Computed values

crystal	system	theory	remark	result
CaTiO3 (perovskite, 8 f.u. cell, 4 Na in place of Ca, 4 Ta in place of Ti)	one special quasirandom structure, stress-free geometry, space group P1, pseudocubic a ≤ b ≤ c, mechanically clamped single domain at 0 K	DFT-LDA	the same calculation in r2SCAN+rVV10 missed its lab check; the perovskite cell's tilts and polarity may come from its cation order; the cell is polar, so this may be a frozen ferroelectric's response; r2SCAN+rVV10 overestimates undoped CaTiO3's permittivity	lowest principal static permittivity 67.9; middle principal static permittivity 88.7; highest principal static permittivity 92.5
initially bare Si0.5Ge0.5(100), with buckled dimers (p(2×2)), after adsorbing 13.1 Br per nm²	removal of one surface atom as GeBr4(g), 1.23 nm² cell	HSE06//r2SCAN+rVV10	not checked against measurements; a rebuilt layer, which a real surface needn't reach; an upper bound; one random arrangement of the alloy	removal energy (at the easiest site found, with any ligands taken from the surface) 1.33 eV